First-principles data

alpha-cristobalite SiO2 (101) surface carrying 4.9 × 10¹⁴ single silanols/cm², band of the antisymmetric Si-N stretch of N bonded to two C and Si (mixed with the symmetric N-C stretch of CH3 bonded to N; one mode per cell) at the reacting site after the step O-SiMe3* + SiH(NMe2)3 → O-SiH(NMe2)2* + SiMe3(NMe2) (earlier: SiMe3(NMe2) binds at O-H and loses NMe2 as HNMe2), simulation cell of 1.6 nm² | GGA-PBEsol (remark: not checked against measurements; the product may have lower forms; less sure, as it couples to atoms that were held) | infrared band strength per cell for out-of-plane polarisation 0.0 km/mol